Calculated properties

(001)-oriented Ti4Ir3 surface (#2), t_film = 11.7 Å; HSE06; density of states within about 0.2 eV of the Fermi energy: 0.578 states/eV per atom
(10-10)-oriented Y2Ni3Cu surface (#194), t_film = 8.8 Å; HSE06; density of states within about 0.2 eV of the Fermi energy: 0.506 states/eV per atom
Sc3Rh4Cu (#166); HSE06; density of states within about 0.2 eV of the Fermi energy: 0.303 states/eV per atom
(11-20)-oriented LiRuO3 surface (#167), t_film = 10.1 Å; optPBE-vdW; density of states within about 0.2 eV of the Fermi energy: 0.396 states/eV per atom
BaIr2Sn2 (P4/nmm), (100) surface, 9.1 Å film; rev-vdW-DF2; density of states within about 0.2 eV of the Fermi energy: 0.603 states/eV per atom
HfGeTe (#129); SOGGA; density of states within about 0.2 eV of the Fermi energy: 0.211 states/eV per atom
Ti2TaGe (#123); MGGAC; density of states within about 0.2 eV of the Fermi energy: 0.681 states/eV per atom; average Fermi velocity: 3.089 10⁵ m/s
(100)-oriented Sc2Ni2In surface (#127), t_film = 7.1 Å; r2SCAN (remark: doubtful); density of states within about 0.2 eV of the Fermi energy: 0.655 states/eV per atom
(100)-oriented UBN surface (#63), t_film = 3.5 Å; r2SCAN; density of states within about 0.2 eV of the Fermi energy: 1.773 states/eV per atom
SrMg5Pd2 (Immm), (010) surface, 12.2 Å film; WC (remark: doubtful); density of states within about 0.2 eV of the Fermi energy: 0.503 states/eV per atom
(110)-oriented V3W surface (#225), t_film = 8.5 Å; HSE06; density of states within about 0.2 eV of the Fermi energy: 0.840 states/eV per atom
(110)-oriented Mg2Rh surface (#63), t_film = 12.4 Å; HISS; density of states within about 0.2 eV of the Fermi energy: 0.262 states/eV per atom